First-principles data

[PBEsol] GaAlN2 (P3m1), -2% biaxial strain in the (0001) plane: strain component in the direction normal to (0001) = 1.008 %
[PBE] RbAuC2N2 (R-3), +1.6% biaxial strain in the (0001) plane: strain component in the direction normal to (0001) = -1.143 %
[PBEsol] InAl2N3 (P3m1), -3% biaxial strain in the (0001) plane: strain component in the direction normal to (0001) = 1.404 %
[PBE] CdZnO2 (P3m1), -1.5% biaxial strain in the (0001) plane: strain component in the direction normal to (0001) = 1.226 %
[PBE] Hf2TiC3 (P-3m1), +0.75% biaxial strain in the (0001) plane: strain component in the direction normal to (0001) = -0.406 %
[PBEsol] Al8P3As5 (R3m), +2% biaxial strain in the (0001) plane: strain component in the direction normal to (0001) = -1.056 %
[PBE] Zn2NiO3 (P-3m1), -1% biaxial strain in the (0001) plane: strain component in the direction normal to (0001) = 0.936 %
[PBE] GeSi4C5 (R3m), +1.5% biaxial strain in the (0001) plane: strain component in the direction normal to (0001) = -0.276 %
[PBE+D3(BJ)] WSeTe (P6_3mc), +0.75% biaxial strain in the (0001) plane: strain component in the direction normal to (0001) = -0.308 %
[PBE] magnesium orthogermanate (Mg2GeO4) (P-3m1), -1% biaxial strain in the (0001) plane: strain component in the direction normal to (0001) = 0.358 %
[PBEsol] HfZr2CrF12 (R-3m), +2.4% biaxial strain in the (0001) plane: strain component in the direction normal to (0001) = -4.192 %
[rev-vdW-DF2] Pt3SeS5 (P3m1), -1.5% biaxial strain in the (0001) plane: strain component in the direction normal to (0001) = 3.437 %
[PBE] InGa2AlO6 (R3), +1% biaxial strain in the (0001) plane: strain component in the direction normal to (0001) = -0.683 %
[PBE+D3(BJ)] In3GaSe2S2 (P3m1), -2% biaxial strain in the (0001) plane: strain component in the direction normal to (0001) = 1.185 %
[PBEsol] zinc monosulfide (ZnS) (P6_3mc), -0.8% biaxial strain in the (0001) plane: strain component in the direction normal to (0001) = 0.529 %
[PBEsol] SmCo2Al3 (P6/mmm), +1.5% biaxial strain in the (0001) plane: strain component in the direction normal to (0001) = -1.400 %